First-principles data

Compound & System & Functional & Remark & Result \\
\hline
KTaO₃ (perovskite) & (111) film, ε∥ = +2% (biaxial), Cm, pc axes a ≤ b ≤ c, single domain at 0 K, clamped & LDA & the same calculation in r2SCAN+rVV10 missed its lab check; functionals disagree over twofold along one direction; functionals disagree on how polar it is; the cell is polar, so this may be a frozen ferroelectric's response; the soft mode is very sensitive to the pseudopotentials & average static dielectric constant 1030; static out-of-plane permittivity 357; static relative permittivity along the a axis 1020; zero-frequency dielectric constant for E ∥ b 1020; c-axis static κ 1060 \\
a P vacancy near the interface of pseudomorphic In0.5Ga0.5P on GaAs(001) & 0.7 Å into the In0.5Ga0.5P from interface 1, at a site bonded to 3 Ga + 1 In & HISS & one site in one model; shallow levels aren't counted; includes a wider rearrangement of the stack & preferred charge state in the p-type limit (Fermi level at the GaAs VBM) 1 e; q (EF at GaAs CBM) -3 e \\
amorphous oxide of In and Ga in the atomic ratio 1:5 & Ga atom (bonded to 4 O; 3.53 Å from the defect) at interstitial H (charge +1; as a hydroxyl; nearest metals Ga at 2.3 Å, Ga at 2.5 Å, Ga at 2.6 Å, Ga at 2.7 Å and Ga at 2.9 Å) & r²SCAN & such values missed their lab check; a learned potential made the glass; the sign means little, as η is near 1 & ⁷¹Ga QCC (C_Q) 11.9 MHz; η (EFG) 0.91 \\
Si(100)-(2×1):H,NH₂ (one of each per dimer, NH₂ at the same end of every dimer in a row) & band of the rock of CH3 bonded to C (mixed with the C-C stretch of CH3 bonded to C; the higher in wavenumber of 2 such; 2 modes per cell) at the reacting site after the step N-H* + Hf(NEtMe)4 → N-Hf(NEtMe)3* + HNEtMe, supercell cross-section 1.2 nm² & rev-vdW-DF2 & not checked against measurements; the product may have lower forms & IR band intensity per simulation cell (electric field along the surface normal) 4.2 km/mol \\
Sr-doped, O-deficient tetragonal Hf₀.₅Zr₀.₅O₂ (P42/nmc) with Sr on 6.25% of cation sites and compensating vacancies on 3.12% of O sites & Hf₁₅Zr₁₅Sr₂O₆₂ SQS supercell, one configuration, matched to the polar phase's (001) plane at +2% biaxial strain, own lowest-energy orientation & r²SCAN & not checked against measurements; the tetragonal cell is distorted, and is tetragonal only on average & ⟨ε∞⟩ 4.70 \\
Cl_O defect in a-In-Ga-Zn-O with a cation ratio of In:Ga:Zn = 1:3:6 & averaged across sites & HISS + transition-state theory with r2SCAN prefactors & a learned potential made the glass; not checked against measurements; a lower hop is often missed; one hop doesn't show how mobile it is & log₁₀ of the minimum-barrier Cl site-to-site hop rate (per s), charge +1, at 100 °C -4.2; log₁₀ of the minimum-barrier Cl site-to-site hop rate (per s), charge +1, at 250 °C 0.8; log₁₀ of the minimum-barrier Cl site-to-site hop rate (per s), charge +1, at 400 °C 3.6 \\
H/Ge(001)-(2×1) & reaction GeCl2(g) + H* → GeHCl2* (insertion in a surface bond) at a surface Sn atom next to Ge, periodic surface cell, 2.56 nm² & ωB97M-V//r2SCAN+rVV10 & not checked against measurements & E_ads before reaction (negative = bound) -0.72 eV; energy change on going from the separated reactants to the product -1.20 eV \\
bare Rh(100) following chlorine adsorption, 3.5 × 10¹⁴ cm⁻² Cl added & removal of one surface atom as Rh(g), 1.15 nm^2 surface supercell & RPBE//r2SCAN+rVV10 & not checked against measurements; an upper bound & removal energy at the easiest site found, with any ligands taken from the surface 5.16 eV \\
bixbyite yttrium oxide & migration of the Pd interstitial, path: the lowest for long-range travel, charge +2 & r²SCAN & a change of spin could lower the barrier; the supercell may bias an open shell's anisotropy; not checked against measurements & migration barrier at a hydrostatic volumetric strain of -1.5% 1.946 eV; migration barrier at a hydrostatic volumetric strain of +1.5% 1.840 eV; lowest migration barrier over all orientations under -2% biaxial strain in the (001) plane 1.836 eV; lowest migration barrier over all orientations under +2% biaxial strain in the (001) plane 1.698 eV; lowest migration barrier over all orientations with uniaxial stress along [110] giving -1% strain 1.841 eV; lowest migration barrier over all orientations with uniaxial stress along [110] giving +1% strain 1.822 eV \\
initially bare Ge(100), with buckled dimers (p(2×2)), then modified (added HBr: 0.8 per nm²) & recoil ejection of Br from the surface, kick along the outward normal to the Br atom, which has 1 Br-Ge bond to the surface and is outermost, 1.28 nm² cell at 0 K & r2SCAN molecular dynamics & this method missed its lab check on differences between elements' cohesive energies; from the kinematics of one elastic head-on hit from behind, so not a sputtering threshold & minimum He projectile energy E_min for the threshold recoil 20.7 eV; minimum Ne projectile energy E_min for the threshold recoil 5.84 eV; minimum Ar projectile energy E_min for the threshold recoil 4.23 eV; minimum Kr projectile energy E_min for the threshold recoil 3.76 eV; minimum Xe projectile energy E_min for the threshold recoil 4.00 eV; min. e-beam energy for threshold recoil 122 keV \\
bare Ta(110) & N atom (bonded to 5 Ta of the surface) of reacted NO (split into N (on Ta) and O (on Ta)), coverage 0.81 per nm² & r2SCAN+rVV10 & other products may be lower & shortest N–Ta bond length to the surface 2.01 angstrom; longest N–Ta bond length to the surface 2.41 angstrom; z − z(top heavy atom of the adsorbate-free surface) 0.2 angstrom \\
Zr(CH₃)₂* → Zr(CH₂)(CH₃)* + H* on the Al-terminated D0₂₃ ZrAl₃(110) surface & - & harmonic transition-state theory on r2SCAN+rVV10//rev-vdW-DF2 & the same calculation in rev-vdW-DF2 missed its lab check on barriers; the barrier may be too low, as DFT didn't follow the whole path & log10(kf/s⁻¹) at 200 °C 3.6; log10(kf/s⁻¹) at 300 °C 5.2; log10(kf/s⁻¹) at 400 °C 6.3; log10 kb (s⁻¹ per site, unit coverages) at 300 °C 5.9 \\
hafnium oxide & O recoil, m-phase (baddeleyite, a < b < c, β = 99°), PKA coordinated by 4 Hf, 192 atoms, T = 0 K, recoil along [1 0.58 -0.25] at 31° to a bonded-neighbour direction, passing 1.0 Å from the O atom 2.8 Å downrange, one trajectory, E_PKA = 35.7 eV & r2SCAN molecular dynamics & - & displacement of the primary knock-on atom from its lattice site at 27.63 fs 3.17 angstrom; displacement of the primary knock-on atom from its lattice site at 41.5 fs 4.38 angstrom; displacement of the primary knock-on atom from its lattice site at 62.92 fs 4.25 angstrom; displacement of the primary knock-on atom from its lattice site at 93.46 fs 4.26 angstrom; displacement of the primary knock-on atom from its lattice site at 139.31 fs 4.31 angstrom; displacement of the primary knock-on atom from its lattice site at 209.43 fs 3.15 angstrom \\
amorphous oxide of In and Ga in the atomic ratio 1:1 & O atom (bonded to 1 In and 2 Ga at 1.87 to 2.14 Å), quenched, defect-free, sample ID 7 & r2SCAN with semicore states & such values missed their lab check; a learned potential made the glass & ¹⁷O C_Q 3.73 MHz \\
Hf on Si's site near the interface of Hf0.5Zr0.5O2/SiO2 on Si(001) & 2.5 Å into the amorphous SiO2 from interface 2, the first interface of SiO2 with Hf0.5Zr0.5O2, at a site bonded to 4 O & HSE06 & one site in one model & total spin magnetization in charge state 0 0.00 μ_B; d(Hf–O), shortest bond of the Hf atom, q = 0 1.900 angstrom; partial charge of the hafnium atom from intrinsic atomic orbitals, charge state 0 1.65 e \\
hydroxylated α-cristobalite SiO₂(101) (single silanols, 4.9 OH/nm²) & band of the twist of CH2 bonded to C and N (2 modes per cell) at the reacting site after the step O-H* + SiMe3(NEt2) → O-SiMe2(NEt2)* + CH4, supercell cross-section 1.6 nm² & r2SCAN+rVV10 & not checked against measurements; the product may have lower forms & IR band intensity per simulation cell (electric field along the surface normal) 5.4 km/mol \\